Simulation summary

(010)-oriented Co₅Pt₆Cu surface [Cmmm], 5.7 Å film
functional: GGA-PBEsol
DOS within ~0.2 eV of EF: 1.542 states/eV per atom
spin polarization P close to the Fermi level: -61.64 %
maximum site-projected spin moment: 2.095 Bohr magnetons

TiMo₂, (110) film, about 11 Å thick
functional: r²SCAN
DOS within ~0.2 eV of EF: 0.860 states/eV per atom